First-principles data

PET-OMAD-S (machine-learned potential) predicts that Hf1 Mg1 Pt2 (space group Fm-3m, No. 225) has a bulk modulus K of 160 GPa. PET-OMAD-S (machine-learned potential) predicts that Al1 Nb1 (space group Cmmm, No. 65) has a VRH shear modulus G of 58.39 GPa, an E_Hill of 154.3 GPa, an isotropic Poisson ratio (VRH) of 0.321, a polycrystalline P-wave velocity of 6.050 km s⁻¹, an isotropic aggregate V_S of 3.104 km s⁻¹ and an elastic-constant Debye temperature T_D of 407.2 K. PBEsol gives Ga1 Lu1 S1 Se2 Te1 Zn1 (space group P1, No. 1) a bulk modulus K of 31 GPa. TM predicts that Ba2 Ir1 O6 Pt1 (space group Fm-3m, No. 225) (remark: not the ground state) has a net spin moment of 0.29 μB per atom. HSE06 predicts that Cl6 Cs1 In2 K1 (space group R3, No. 146) (remark: doubtful: it includes the strain energy of another functional's geometry) has a KInCl₃–CsInCl₃ mixing energy (R3 endmembers as reference) of 5.761 meV/atom. PBEsol predicts that Ag2 Ge1 Hg1 S3 Se1 (space group Cm, No. 8) has a VRH shear modulus G of 16.46 GPa, an E_Hill of 45.11 GPa, an isotropic Poisson ratio (VRH) of 0.370, a polycrystalline P-wave velocity of 3.667 km s⁻¹, an isotropic aggregate V_S of 1.663 km s⁻¹ and an elastic-constant Debye temperature T_D of 195.8 K. PBEsol gives Mg1 O4 Se1 (space group I-4, No. 82) (-0.75% biaxial strain in the (001) plane) an elastic strain energy of 0.100 meV/atom and an average in-plane normal stress (+ tensile, − compressive) of -0.112 GPa. PBEsol predicts that B2 Hf1 O6 Sr1 (space group R-3c, No. 167) (on the lattice of BaB2HfO6) has a static ε_r of 13.6. PET-OMat-S (machine-learned potential) predicts that Ag1 Ga1 Hg2 S4 (space group I-42m, No. 121) has a VRH shear modulus G of 17.83 GPa, an E_Hill of 48.16 GPa, a C11 of 68.25 GPa, a C12 of 47.22 GPa, a C13 of 46.78 GPa and a C33 of 65.83 GPa. GFN1-xTB (tight binding) gives In5P2As3 (space group I-4m2) a C44 of 22.15 GPa, an isotropic Poisson ratio (VRH) of 0.364, a Vickers hardness H_V from an empirical formula of 2.645 GPa, a polycrystalline P-wave velocity of 3.964 km s⁻¹, an isotropic aggregate V_S of 1.834 km s⁻¹ and an elastic-constant Debye temperature T_D of 203.9 K. LAK gives Al1 Ba1 Cu2 (space group R-3m, No. 166) an average DOS within approximately ±0.2 eV of the Fermi level of 0.508 states/eV per atom and a Fermi velocity averaged over the Fermi surface of 5.828 10⁵ m/s. HSE06 predicts that Al4 In1 P2 Sb3 (space group R3m, No. 160) has a calculated min. direct gap of 0.258 eV.